DFT results

compound, space group, case, theory, remark, energy of formation [eV/atom]
HfMgZn4, F-43m, 1 + 1 superlattice, vdW-DF2, doubtful: it includes the strain energy of another functional's geometry, -0.09
In2Al2SbAs2P, Pmm2, 1 + 1 superlattice, SevenNet-0 (machine-learned potential), -, -0.30
LiLaCdSbAs, Pmmm, 1 + 1 superlattice, DFT-r2SCAN, -, -0.78
CoAgCu2, I4/mmm, -, DFT-PBEsol, not the ground state, 0.30